DFT results

| Formula | Space group | Functional | Result | observed |
|---|---|---|---|---|
| C30H38N4O6S2 | P-1 | r2SCAN+rVV10 | electron density of states mass 8.5 m_e; effective density of conduction states at 300 K 6.2e+20 per cm³; distance to the next conduction band 0.01 eV; hole mass 28 m_e; hole density of states mass 15 m_e; effective density of valence states at 300 K 1.4e+21 per cm³ | - |
| orthorhombic BaCeCuS₃ | Cmcm | r2SCAN+rVV10 | electron density of states mass 0.72 m_e; effective density of conduction states at 300 K 1.5e+19 per cm³; distance to the next conduction band of its spin 0.45 eV; hole density of states mass 30 m_e; effective density of valence states at 300 K 4.1e+21 per cm³; distance to the next valence band of its spin 0.00 eV | - |
| CoPa2MoO8 | I-4 | r2SCAN+U | electron density of states mass 13 m_e; effective density of conduction states at 300 K 1.2e+21 per cm³; distance to the next conduction band of its spin 0.00 eV; distance to the conduction bottom of the other spin 0.02 eV; hole mass 6.3 m_e; hole density of states mass 7.6 m_e | - |
| triclinic KHg(HF₂)F₄ | P1̄ | r2SCAN meta-GGA | electron density of states mass 14 m_e; effective density of conduction states at 300 K 1.3e+21 per cm³; distance to the next conduction band 4.74 eV; hole mass 5.0 m_e; hole density of states mass 9.8 m_e; effective density of valence states at 300 K 7.7e+20 per cm³ | - |
| hexagonal InTe | P6̄m2 | r2SCAN+rVV10 | electron density of states mass 0.34 m_e; effective density of conduction states at 300 K 4.9e+18 per cm³; distance to the next conduction band 0.11 eV; hole mass 0.24 m_e; hole density of states mass 0.44 m_e; effective density of valence states at 300 K 7.4e+18 per cm³ | InTe (tetragonal, I4/mcm): hole mass 0.26 m_e |
| orthorhombic Zn₂NF | Pna2₁ | r2SCAN meta-GGA | electron density of states mass 0.37 m_e; effective density of conduction states at 300 K 5.7e+18 per cm³; distance to the next conduction band 2.21 eV; hole mass 4.0 m_e; hole density of states mass 6.8 m_e; effective density of valence states at 300 K 4.5e+20 per cm³ | - |
| cubic Fr₂GdAgCl₆ | Fm3̄m | r2SCAN+rVV10 | electron density of states mass 26 m_e; effective density of conduction states at 300 K 3.3e+21 per cm³; distance to the next conduction band of its spin 0.06 eV; distance to the conduction bottom of the other spin 1.00 eV; hole mass 1.1 m_e; hole density of states mass 6.0 m_e | - |
| tetragonal Ag₃Zn₂F₇ | I4/mmm | r2SCAN meta-GGA | electron density of states mass 0.44 m_e; effective density of conduction states at 300 K 7.3e+18 per cm³; distance to the next conduction band 1.89 eV; hole mass 7.8 m_e; hole density of states mass 13 m_e; effective density of valence states at 300 K 1.2e+21 per cm³ | - |
| NaTl3VCl6 | R-3m | r2SCAN+U+rVV10 | electron density of states mass 1.0 m_e; effective density of conduction states at 300 K 2.6e+19 per cm³; distance to the next conduction band of its spin 0.00 eV; hole density of states mass 21 m_e; effective density of valence states at 300 K 2.4e+21 per cm³; distance to the next valence band of its spin 0.00 eV | - |
| ivsite (Na₃(HSO₄)(SO₄)) | - | r2SCAN meta-GGA | electron density of states mass 0.57 m_e; effective density of conduction states at 300 K 1.1e+19 per cm³; distance to the next conduction band 1.34 eV; hole mass 23 m_e; hole density of states mass 15 m_e; effective density of valence states at 300 K 1.5e+21 per cm³ | - |
| monoclinic Fr₃CoO₃ | P2₁/m | r2SCAN+U+rVV10 | electron density of states mass 2.9 m_e; effective density of conduction states at 300 K 1.2e+20 per cm³; distance to the next conduction band of its spin 0.00 eV; hole mass 17 m_e; hole density of states mass 11 m_e; effective density of valence states at 300 K 8.9e+20 per cm³ | - |
| Ba3CuTa2O9 | C2/m | r2SCAN meta-GGA | electron density of states mass 6.8 m_e; effective density of conduction states at 300 K 4.5e+20 per cm³; distance to the next conduction band of its spin 2.02 eV; hole mass 1.5 m_e; hole density of states mass 4.8 m_e; effective density of valence states at 300 K 2.6e+20 per cm³ | - |
| cubic LiBa₄Bi₃O₁₂ | Im3̄m | r2SCAN meta-GGA | electron density of states mass 0.33 m_e; effective density of conduction states at 300 K 4.7e+18 per cm³; distance to the next conduction band 3.59 eV; hole mass 2.7 m_e; hole density of states mass 6.4 m_e; effective density of valence states at 300 K 4e+20 per cm³ | - |
| rhombohedral C₁₂H₂₅Cl₃CuN₄ | R3 | r2SCAN+rVV10 | electron density of states mass 8.5 m_e; effective density of conduction states at 300 K 6.2e+20 per cm³; distance to the next conduction band of its spin 3.17 eV; distance to the conduction bottom of the other spin 3.20 eV; hole mass 4.5 m_e; hole density of states mass 7.3 m_e | - |
| triclinic Li₂Mo₃S₄ | P1 | r2SCAN meta-GGA | electron density of states mass 3.2 m_e; effective density of conduction states at 300 K 1.5e+20 per cm³; distance to the next conduction band 0.16 eV; hole mass 2.7 m_e; hole density of states mass 4.8 m_e; effective density of valence states at 300 K 2.7e+20 per cm³ | - |
| monoclinic K₂InNpBr₈ | P2/m | r2SCAN+rVV10 | electron density of states mass 0.62 m_e; effective density of conduction states at 300 K 1.2e+19 per cm³; distance to the next conduction band of its spin 0.75 eV; distance to the conduction bottom of the other spin 0.11 eV; hole mass 27 m_e; hole density of states mass 8.9 m_e | - |